DFT results

1. Sc$_3$Ga$_5$N$_8$ in No. 119: PBEsol bulk modulus K 166 GPa
2. Y$_2$Sc$_5$InN$_8$ in No. 160: SOGGA computed highest occupied to lowest unoccupied eigenvalue gap 0.137 eV
3. delta-Al3Ni2 in P-3m1, Mn substituting for Al (6-fold site), 1 in 18: PET-OMat-S (machine-learned potential) ΔE$_{sub}$ 1.4 eV
4. Mg$_3$Cd$_3$S$_2$Te$_4$ in No. 1, Bi at the Te position (site 3 of 4), 1 in 12: r2SCAN (remark: doubtful) ΔE$_{sub}$ 2.3 eV